Compound	Case	Method	Remark	Energy difference between heaped or upright and flat-lying structures (former minus latter) [eV]
Mg 3-atom cluster supported on TiN(111) with a complete F layer occupying the next layer of N sites	no chemical reaction with the support	PBEsol	the same calculation in r2SCAN+rVV10 missed its lab check; an idealized termination	-0.11
Mn ad-cluster of 6 atoms on Al(111)	no chemical reaction with the support	RPBE	the same calculation in r2SCAN+rVV10 missed its lab check; a larger cell may hold a lower, longer shape; rests on an intact structure that is metastable against reacting with the surface	0.25
supported Co_5 cluster on bare hex-La2O3(0001)	no chemical reaction with the support	r2SCAN+rVV10	this method missed its lab check	-0.30
a 2-atom Sb cluster on hydroxylated monoclinic HfO2(-111), with 2.3 terminal OH and 2.3 bridging OH per nm²	unreacted with the surface	r2SCAN+rVV10	this method missed its lab check	0.55
nickel cluster (n = 3) on a bare RuO2(110) substrate	no chemical reaction with the support	PBEsol	the same calculation in r2SCAN+rVV10 missed its lab check; rests on an intact structure that is metastable against reacting with the surface; the slab's magnetism may be an artefact	0.88
Pd ad-cluster of 5 atoms on Ir(111)	no chemical reaction with the support	RPBE	the same calculation in r2SCAN+rVV10 missed its lab check	0.95
5-atom Fe cluster on a single sheet of h-BN	no chemical reaction with the support	rev-vdW-DF2	the same calculation in r2SCAN+rVV10 missed its lab check	-1.20
Nb ad-cluster of 4 atoms on Ti(0001)	no chemical reaction with the support	r2SCAN+rVV10	this method missed its lab check; the slab's magnetism may be an artefact	1.50
a 3-atom Sb cluster on Pt(111)	unreacted with the surface	r2SCAN+rVV10	this method missed its lab check; a larger cell may hold a lower, longer shape; the program warned about an electronic state	3.07
5-atom Co nanocluster on a bare rutile TiO2(110) support	no chemical reaction with the support	PBEsol	the same calculation in r2SCAN+rVV10 missed its lab check; depends on the slab's thickness	-1.12
supported Mg cluster of 2 atoms on α-SiO2(101) (cristobalite) with 4.9 single SiOH/nm²	no chemical reaction with the support	r2SCAN+rVV10	this method missed its lab check; may include a change of the surface itself	0.08
iron cluster (n = 4) on a bare GaAs(110) substrate	no chemical reaction with the support	r2SCAN+rVV10	this method missed its lab check; an atom lies within the surface; the two forms lie at unlike depths, so it's no preference of shape; rests on an intact structure that is metastable against reacting with the surface; its magnetic state differs between methods; the flat form isn't level	-0.55
a 5-atom Sn cluster on Ag(111)	unreacted with the surface	PBEsol	the same calculation in r2SCAN+rVV10 missed its lab check	0.78
Mg_5 on bare β-Mo2N-type tetragonal W2N(001)	no chemical reaction with the support	RPBE	the same calculation in r2SCAN+rVV10 missed its lab check; a larger cell may hold a lower, longer shape; the surface is metastable, as it has a lower form	0.94
manganese cluster (n = 4) on a bare RuAl(110) substrate	no chemical reaction with the support	r2SCAN+rVV10	this method missed its lab check; a larger cell may hold a lower, longer shape; the program warned about an electronic state; the slab's magnetism may be an artefact	1.86
a 2-atom Nb cluster on bare α-Al2O3(0001)	unreacted with the surface	PBEsol	the same calculation in r2SCAN+rVV10 missed its lab check	0.48
1T-HfS2-monolayer-supported Mg4 cluster	no chemical reaction with the support	PBEsol	the same calculation in r2SCAN+rVV10 missed its lab check; the flat form isn't level	0.04
cluster of 3 Fe atoms on adsorbate-free Si(100) in the p(2×2) buckled-dimer reconstruction	no chemical reaction with the support	PBEsol	the same calculation in r2SCAN+rVV10 missed its lab check; may include a change of the surface itself; an atom lies within the surface; the two forms lie at unlike depths, so it's no preference of shape; rests on an intact structure that is metastable against reacting with the surface; the flat form isn't level	0.69
magnesium cluster (n = 6) on a bare TiC(100) substrate	no chemical reaction with the support	PBEsol	the same calculation in r2SCAN+rVV10 missed its lab check; a larger cell may hold a lower, longer shape	0.88
Re ad-cluster of 3 atoms on Rh(111)	no chemical reaction with the support	r2SCAN+rVV10	this method missed its lab check; the slab's magnetism may be an artefact	2.04
rhodium cluster (n = 4) on a bare IrO2(110) substrate	no chemical reaction with the support	PBEsol	the same calculation in r2SCAN+rVV10 missed its lab check; may include a change of the surface itself; the thin slab distorts	0.82
Zn ad-cluster of 3 atoms on Mo(110)	no chemical reaction with the support	PBEsol	the same calculation in r2SCAN+rVV10 missed its lab check	1.32
Sn_3 on the Ru(0001) surface with θ_H = 1 ML in fcc hollows	no chemical reaction with the support	r2SCAN+rVV10	this method missed its lab check	1.73
a 6-atom Sn cluster on a free monolayer of MoS2, with one top S in 16 missing	unreacted with the surface	rev-vdW-DF2	the same calculation in r2SCAN+rVV10 missed its lab check; the flat form isn't level	-0.80
antimony cluster (n = 4) on a bare InP(110) substrate	no chemical reaction with the support	PBEsol	the same calculation in r2SCAN+rVV10 missed its lab check	0.36
a 4-atom Zn cluster on monolayer 1T-SnS2	unreacted with the surface	PBEsol	the same calculation in r2SCAN+rVV10 missed its lab check; the flat form isn't level	0.18
supported Sn_4 cluster on bare β-phase Si3N4(0001)	no chemical reaction with the support	r2SCAN+rVV10	this method missed its lab check; the surface is metastable, as it has a lower form	1.17
Cu_5/m-WO3(001) (clean surface)	no chemical reaction with the support	r2SCAN+rVV10	this method missed its lab check; the flat form isn't level	-0.26
5-atom Fe cluster on bare W-terminated WC(0001)	no chemical reaction with the support	RPBE	the same calculation in r2SCAN+rVV10 missed its lab check	1.15
Rh_6/m-ZrO2(-111) (clean surface)	no chemical reaction with the support	HSE06+D3(BJ)//r2SCAN+rVV10	the same calculation in r2SCAN+rVV10 missed its lab check	-0.89
magnesium cluster (n = 4) on a bare GaN(10-10) substrate	no chemical reaction with the support	PBEsol	the same calculation in r2SCAN+rVV10 missed its lab check	0.21
4-atom zinc nucleus on clean θ-TaN(0001) (Ta-terminated)	no chemical reaction with the support	r2SCAN+rVV10	this method missed its lab check; a larger cell may hold a lower, longer shape; the program warned about an electronic state; the slab's magnetism may be an artefact; the heaped form may be barely stable, or a saddle	1.29